Q: What does r2SCAN-L give for Au1 Ga6 La1 (P4/mmm, no. 123) (-1% (100) biaxial strain)?
A: The density of states within about 0.2 eV of the Fermi level is 0.263 states/eV per atom, the energy relative to the unstrained cell is 2.189 meV/atom and the mean in-plane stress, positive in tension is -1.421 GPa.

Task: estimate the r2SCAN-L result for Cr2 Fe1 Mo1 (Fm-3m, no. 225) (remark: not the ground state).
Answer: density of states within about 0.2 eV of the Fermi level 1.057 states/eV per atom, spin polarisation near the Fermi level 56.50 % and largest spin moment on one atom 0.889 μB